HSE06 on r2SCAN geometries predicts that an O atom (bonded to 1 In, 1 Ga and 1 Zn at 1.82 to 2.07 Å) (the higher in coupling of 2 such) in amorphous InGaZnO4 (cooled at 3 K/ps) (defect-free, quenched sample 6) (remark: such values missed their lab check; a learned potential made the glass) has a quadrupole coupling C_Q of ¹⁷O of 6.05 MHz.

HSE06 on r2SCAN geometries predicts that an O atom (bonded to 4 In; 3.15 Å from the defect) at interstitial H (charge -1; as H on metal; nearest metals In at 2.0 Å, In at 2.1 Å, In at 2.4 Å, In at 2.8 Å and In at 3.3 Å) in amorphous In₂O₃ (a-In₂O₃) (remark: such values missed their lab check; a learned potential made the glass; usually not the lowest form at this charge) has a quadrupole coupling C_Q of ¹⁷O of -2.70 MHz.

HSE06 on r2SCAN geometries predicts that an O atom (bonded to 3 Ga at 1.88 to 1.90 Å) (the higher in coupling of 2 such) in amorphous In-Ga oxide (In:Ga = 1:5) (defect-free, quenched sample 7) (remark: such values missed their lab check; a learned potential made the glass) has a quadrupole coupling C_Q of ¹⁷O of 6.71 MHz.

HSE06 on r2SCAN geometries predicts that an O atom (bonded to 2 In and 2 Zn; 2.73 Å from the defect) at interstitial H (charge -1; as a hydroxyl; nearest metals Zn at 2.4 Å, Zn at 2.5 Å, Zn at 2.5 Å, Zn at 2.5 Å and In at 3.1 Å) in amorphous indium-zinc oxide (1:2 In:Zn) (remark: such values missed their lab check; a learned potential made the glass; it may ionize in a larger cell; metals trap two of the electrons, and in HSE06 such forms are almost never as stable as charge +1; includes a lasting rearrangement of the glass) has a quadrupole coupling C_Q of ¹⁷O of -2.10 MHz.

r2SCAN meta-GGA gives an O atom (bonded to 4 Ga at 1.85 to 2.25 Å) in amorphous gallium-zinc oxide (2:1 Ga:Zn) (defect-free, melt-quenched sample 4) (remark: such values missed their lab check; a learned potential made the glass; the sign means little, as η is near 1) a quadrupole coupling C_Q of ¹⁷O of -2.39 MHz and a field-gradient asymmetry η of 0.97.

LAK on r2SCAN geometries gives an O atom (bonded to 1 In and 3 Zn; 3.44 Å from the defect) at an O vacancy (charge +2; the missing O was bonded to 3 In; nearest metals In at 2.0 Å, In at 2.3 Å, Zn at 3.3 Å, In at 3.3 Å and In at 3.6 Å) in amorphous indium-zinc oxide (2:1 In:Zn) (remark: such values missed their lab check; a learned potential made the glass; the structure isn't a minimum in HSE06; includes a lasting rearrangement of the glass) a quadrupole coupling C_Q of ¹⁷O of -2.77 MHz.

r2SCAN meta-GGA predicts that an O atom (bonded to 3 Ga at 1.92 to 2.00 Å) in amorphous indium-gallium oxide (2:1 In:Ga) (defect-free, melt-quenched sample 6) (remark: such values missed their lab check; a learned potential made the glass; the sign means little, as η is near 1) has a quadrupole coupling C_Q of ¹⁷O of -2.11 MHz and a field-gradient asymmetry η of 0.94.

HSE06 on r2SCAN geometries predicts that an O atom (bonded to 1 In and 2 Ga at 1.80 to 2.09 Å) in a-In–Ga–Zn–O with cation ratio In:Ga:Zn = 2:1:3 (defect-free, melt-quenched sample 6) (remark: such values missed their lab check; a learned potential made the glass) has a quadrupole coupling C_Q of ¹⁷O of 5.18 MHz.

r2SCAN meta-GGA predicts that an O atom (bonded to 1 In and 3 Zn; 2.56 Å from the defect) at an O vacancy with one H 2.3 Å away (charge -1; as H on metal; the missing O was bonded to 1 In and 3 Zn; the metals nearest to the vacant site are In at 1.5 Å, Zn at 1.7 Å, Zn at 1.9 Å, Zn at 2.4 Å and Zn at 3.4 Å) in amorphous indium-zinc oxide (1:1 In:Zn) (remark: such values missed their lab check; a learned potential made the glass; it may ionize in a larger cell; metals trap two of the electrons, and in HSE06 such forms are almost never as stable as charge +1) has a quadrupole coupling C_Q of ¹⁷O of -1.61 MHz and a field-gradient asymmetry η of 0.86.

LAK on r2SCAN geometries predicts that an O atom (bonded to 4 Zn; 2.81 Å from the defect) at an O vacancy with one H 2.5 Å away (charge -1; as H on metal; the missing O was bonded to 1 In and 3 Zn; the metals nearest to the vacant site are Zn at 1.5 Å, Zn at 1.7 Å, In at 2.1 Å, Zn at 2.1 Å and Zn at 3.1 Å) in amorphous indium-zinc oxide (1:3 In:Zn) (remark: such values missed their lab check; a learned potential made the glass; it may ionize in a larger cell; metals trap two of the electrons, and in HSE06 such forms are almost never as stable as charge +1) has a quadrupole coupling C_Q of ¹⁷O of 2.49 MHz.

HSE06 on r2SCAN geometries gives an O atom (bonded to 3 In and 1 Zn at 2.01 to 2.26 Å) in a-In–Ga–Zn–O with cation ratio In:Ga:Zn = 2:3:1 (defect-free, melt-quenched sample 3) (remark: such values missed their lab check; a learned potential made the glass) a quadrupole coupling C_Q of ¹⁷O of -1.93 MHz.

LAK on r2SCAN geometries gives an O atom (bonded to 1 Ga and 2 Zn; 3.42 Å from the defect) at an O vacancy holding one H (charge -1; as H on metal; the missing O was bonded to 1 In, 1 Ga and 2 Zn; nearest metals In at 2.0 Å, Zn at 2.0 Å, Zn at 2.1 Å, Ga at 2.2 Å and Zn at 3.4 Å) in a-In–Ga–Zn–O with cation ratio In:Ga:Zn = 1:1:2 (remark: such values missed their lab check; a learned potential made the glass; metals trap two of the electrons, and in HSE06 such forms are almost never as stable as charge +1) a quadrupole coupling C_Q of ¹⁷O of 4.12 MHz.

r2SCAN meta-GGA predicts that an O atom (bonded to 3 In and 1 Ga; 3.76 Å from the defect) at an O vacancy holding two H (charge 0; as two H on metals; the missing O was bonded to 4 In; nearest metals In at 2.1 Å, In at 2.2 Å, In at 2.4 Å, In at 2.6 Å and In at 3.8 Å) in a-In–Ga–Zn–O with cation ratio In:Ga:Zn = 3:1:1 (remark: such values missed their lab check; a learned potential made the glass; the structure isn't a minimum in HSE06) has a quadrupole coupling C_Q of ¹⁷O of -1.52 MHz and a field-gradient asymmetry η of 0.82.

r2SCAN meta-GGA gives an O atom (bonded to 1 Ga and 3 Zn at 1.87 to 2.08 Å) in amorphous gallium-zinc oxide (1:5 Ga:Zn) (defect-free, melt-quenched sample 6) (remark: such values missed their lab check; a learned potential made the glass) a quadrupole coupling C_Q of ¹⁷O of -2.86 MHz and a field-gradient asymmetry η of 0.53.

HSE06 on r2SCAN geometries predicts that an O atom (bonded to 1 Ga and 2 Zn; 3.81 Å from the defect) at an O vacancy holding two H (charge 0; as two H on metals; the missing O was bonded to 1 Ga and 3 Zn; nearest metals Ga at 1.8 Å, Zn at 2.1 Å, Zn at 2.2 Å, Zn at 3.1 Å and Zn at 3.2 Å) in amorphous gallium-zinc oxide (1:2 Ga:Zn) (remark: such values missed their lab check; a learned potential made the glass; includes a lasting rearrangement of the glass) has a quadrupole coupling C_Q of ¹⁷O of 4.41 MHz.

r2SCAN meta-GGA gives an O atom (bonded to 1 In, 1 Ga and 1 Zn; 3.49 Å from the defect) at an O vacancy (charge +2; the missing O was bonded to 3 In and 1 Zn; nearest metals Zn at 2.0 Å, In at 2.2 Å, In at 2.6 Å, Zn at 2.8 Å and In at 3.2 Å) in amorphous In-Ga-Zn oxide (In:Ga:Zn = 2:1:2) (remark: such values missed their lab check; a learned potential made the glass) a quadrupole coupling C_Q of ¹⁷O of 4.82 MHz and a field-gradient asymmetry η of 0.55.

r2SCAN meta-GGA gives an O atom (bonded to 2 In and 1 Ga at 1.82 to 2.16 Å) in a-In–Ga–Zn–O with cation ratio In:Ga:Zn = 1:2:1 (defect-free, melt-quenched sample 7) (remark: such values missed their lab check; a learned potential made the glass) a quadrupole coupling C_Q of ¹⁷O of 5.34 MHz and a field-gradient asymmetry η of 0.46.

r2SCAN meta-GGA predicts that an O atom (bonded to 2 Ga and 1 Zn at 1.81 to 1.96 Å) in amorphous gallium-zinc oxide (1:1 Ga:Zn) (defect-free, melt-quenched sample 5) (remark: such values missed their lab check; a learned potential made the glass) has a quadrupole coupling C_Q of ¹⁷O of 4.81 MHz and a field-gradient asymmetry η of 0.28.

HSE06 on r2SCAN geometries predicts that an O atom (bonded to 1 In and 1 Ga; to 1 In and 2 Ga without the defect; 2.92 Å from the defect) at an O vacancy holding two H (charge +2; as one H on metal and a hydroxyl; the missing O was bonded to 2 In and 1 Ga; nearest metals Ga at 1.8 Å, In at 2.3 Å, In at 2.9 Å, In at 3.7 Å and Ga at 3.7 Å) in amorphous In-Ga oxide (In:Ga = 1:1) (remark: such values missed their lab check; a learned potential made the glass) has a quadrupole coupling C_Q of ¹⁷O of -5.66 MHz.

HSE06 on r2SCAN geometries gives an O atom (bonded to 3 In and 1 Ga at 2.00 to 2.34 Å) in a-In–Ga–Zn–O with cation ratio In:Ga:Zn = 10:1:1 (defect-free, melt-quenched sample 6) (remark: such values missed their lab check; a learned potential made the glass) a quadrupole coupling C_Q of ¹⁷O of -2.90 MHz.

r2SCAN meta-GGA predicts that an O atom (bonded to 4 Zn; 2.63 Å from the defect) at an O vacancy holding one H (charge +1; as H on metal; the missing O was bonded to 2 In and 2 Zn; nearest metals Zn at 1.7 Å, In at 2.0 Å, In at 2.6 Å, Zn at 2.8 Å and Zn at 3.0 Å) in a-In–Ga–Zn–O with cation ratio In:Ga:Zn = 5:1:6 (remark: such values missed their lab check; a learned potential made the glass) has a quadrupole coupling C_Q of ¹⁷O of -2.28 MHz and a field-gradient asymmetry η of 0.30.

r2SCAN meta-GGA predicts that an O atom (bonded to 3 In and 1 Zn; 2.63 Å from the defect) at interstitial H (charge +1; as a hydroxyl; nearest metals Zn at 2.3 Å, In at 2.4 Å, In at 2.4 Å, In at 2.6 Å and In at 3.7 Å) in amorphous indium-zinc oxide (5:1 In:Zn) (remark: such values missed their lab check; a learned potential made the glass) has a quadrupole coupling C_Q of ¹⁷O of 2.78 MHz and a field-gradient asymmetry η of 0.70.

r2SCAN meta-GGA predicts that an O atom (bonded to 3 Ga at 1.88 to 1.89 Å) in amorphous Ga₂O₃ (a-Ga₂O₃) (defect-free, melt-quenched sample 8) (remark: such values missed their lab check; a learned potential made the glass) has a quadrupole coupling C_Q of ¹⁷O of 6.38 MHz and a field-gradient asymmetry η of 0.10.

r2SCAN meta-GGA gives an O atom (bonded to 2 Ga and 1 Zn at 1.84 to 1.96 Å) in amorphous Ga-Zn oxide (Ga:Zn = 5:1) (defect-free, quenched sample 7) (remark: such values missed their lab check; a learned potential made the glass) a quadrupole coupling C_Q of ¹⁷O of 4.74 MHz and a field-gradient asymmetry η of 0.75.